| formula | space group | case | functional | remark | result |
|---|---|---|---|---|---|
| ordered In<sub>0.125</sub>Al<sub>0.875</sub>N | Cm, monoclinic | W<sub>In</sub> center, chemically ordered alloy, elemental reservoirs (Δμ<sub>i</sub> = 0 for all species) | rev-vdW-DF2 with HSE06 band edges | not checked against measurements | defect formation energy with E<sub>F</sub> halfway between the VBM and CBM 0.97 eV; defect charge state q (E<sub>F</sub> at midgap) 2 e |
| amorphous indium gallium zinc oxide with an atomic ratio of In:Ga:Zn = 1:3:2 | - | O atom (bonded to 1 In, 1 Ga and 2 Zn; 3.79 Å from the defect) at an O vacancy holding two H (charge +2; as one H on metal and a hydroxyl; the missing O was bonded to 1 Ga and 3 Zn; nearest metals Ga at 1.7 Å, Zn at 2.1 Å, Zn at 2.2 Å, Zn at 2.7 Å and Ga at 3.0 Å) | LAK on r2SCAN geometries | such values missed their lab check; a learned potential made the glass; includes a lasting rearrangement of the glass | ¹⁷O QCC (C_Q) -1.44 MHz |